Calculated properties

WC gives Ag2 Cd1 S2 Se2 Si1 in Pc, no. 7 (remark: doubtful: it includes the strain energy of another functional's geometry) an enthalpy of mixing ΔH_mix from the Pmn21 end members Ag2CdSiS4 and Ag2CdSiSe4 of 1.035 meV atom⁻¹.
WC gives ordered Ag2CdSiSe0.5S3.5 in Pm, no. 6 (remark: doubtful: it includes the strain energy of another functional's geometry) an enthalpy of mixing ΔH_mix from the Pmn21 end members Ag2CdSiS4 and Ag2CdSiSe4 of 3.263 meV atom⁻¹.